compound, space group, system, method, remark, result
α-quartz SiO2, P3_221, "vanadium on the silicon site, under the most favourable growth conditions for the dopant, Δμ_V = -4.04 eV and Δμ_Si = -5.2 eV relative to the elemental phases", r2SCAN with HSE06 band edges, an unsure finite-size correction; not checked against measurements, formation energy with Fermi level at valence band top (charge -2) 14.76 eV; formation energy with Fermi level at valence band top (charge -3) 22.65 eV
zinc blende Ga0.75Sc0.25N with O on 12.5% of the anion sites and compensating vacancies on 4.17% of the cation sites, -, "stress-free, one quasi-random Ga34Sc12N42O6 cell", DFT (r2SCAN), not checked against measurements, lattice constant a 4.590 Å
ZnGaInO4, P2/m, "pair made of hydrogen in an interstitial position and lithium on the zinc site (H(i)–Li(Zn)), Ga and Zn ordered in rows, charge 0, atom: O with 1 H at 1.00 Å, 1 Ga at 1.91 Å, 1 Zn at 2.03 Å and 1 Li at 2.08 Å, 1.0 Å from the defect", HSE06 ΔSCF on r2SCAN geometries, such values missed their lab check, core-level O 1s binding-energy shift (relative to the same site in the perfect crystal) 1.38 eV; core-level O 1s binding-energy shift (relative to the mean over O's sites in the perfect crystal) 1.44 eV
[Hf(OH)6]2- (solvent: water), -, "octahedral coordination, spin singlet", B3LYP-D4/C-PCM with no outer waters, -, shortest bond length from Hf to hydroxide 2.108 Å; longest bond length from Hf to hydroxide 2.126 Å
CC(O)O(ads) → CO2(ads) + C(ads) on Mo(110), -, -, r2SCAN+rVV10//rev-vdW-DF2, not checked against measurements, reaction energy (each species adsorbed separately) -0.52 eV
4H-SiC, -, "hydrogen in an interstitial position (H(i)), spin-polarized, total moment 0 μB at charge state +1 and 1 μB at charge state 0", hybrid DFT (HSE06), one charge is never the lowest (negative U); such values missed their lab check, "relaxation energy (charge +1, from the geometry of charge 0) 2.56 eV"
"chlorinated (-111) surface of monoclinic HfO2, with 2.3 terminal and 6.9 bridging Cl per nm²", -, "etch step *HfCl2 + *O + HF(g) + H2O(g) → *HfCl2-F + *O-H + H2O(g) (HF splitting its H-F bond over HfCl2 and O, with H2O as the proton's relay), at a site where one Hf atom starts bonded to O at 1.98, O at 2.03, O at 2.06, O at 2.17, O at 2.31, Cl at 2.42, Cl at 2.73 Å, 1.31 nm² cell", RPBE//r2SCAN+rVV10, not checked against measurements; a barrierless path may exist; a higher saddle may lie on the way; includes the strain of a crowded layer, activation barrier (from the adsorbed state) 2.11 eV; transition-state energy (relative to the separated reactants) 1.85 eV; reverse barrier (from the adsorbed products) 0.10 eV
a-Al2O3 with an OH site density of 7.2 sites/nm², -, "reaction O-H* + MoO2Cl2 → O-MoO2Cl* + HCl at a full inhibitor layer of trichloro(propyl)silane (bound by Si(nPr)Cl3 + H* → SiC3H7Cl2* + HCl; 2.7 per nm²), surface cell area 1.11 nm²", ωB97M-V//r2SCAN+rVV10, not checked against measurements; one patch of a glass that a learned potential made; the separated products may be too high; the slab has a lower form, reaction energy (from the separated reactants to the separated products) 0.12 eV
Cu in place of one Ir atom 0.8 Å below the Si-terminated IrSi(011) surface, -, axes b < a < c, BEEF-vdW on rescaled rev-vdW-DF2 geometries, the same calculation in rev-vdW-DF2 missed its lab check on pure metals, "substitution energy (Cu taken from solid Cu, Ir returned to solid Ir) 0.59 eV; segregation energy (from the like site 3.5 Å deep, negative if this site is favored) -0.24 eV"
BH2Cl* → BHCl* + H* on Ru(0001), -, -, r2SCAN+rVV10//rev-vdW-DF2, the same calculation in rev-vdW-DF2 missed its lab check, activation barrier from the adsorbed reactant 0.17 eV; energy of the transition state relative to the gas-phase reactant -2.84 eV
PF3 adsorbed on the Co(0001) surface, -, -, r2SCAN+rVV10//rev-vdW-DF2, the same calculation in rev-vdW-DF2 missed its lab check, "adsorption energy (negative if bound) -1.77 eV; formation energy (against HF(g), PH3(g) and H2(g)) -3.17 eV"
reaction Sc(MeCp)3(g) + 3/2 [AlCl3]2(g) + 3 H2(g) → Al3Sc(s) + 3 cyclo[C(CH2)CHCHCHCH](g) + 9 HCl(g), -, -, optB88-vdW//rev-vdW-DF2, "this method missed its lab check, putting depositions too far uphill", electronic reaction energy 17.16 eV; reaction free energy with each gas at 1 bar (200 °C) 12.07 eV; reaction free energy with each gas at 1 bar (300 °C) 11.12 eV; reaction free energy with each gas at 1 bar (400 °C) 10.18 eV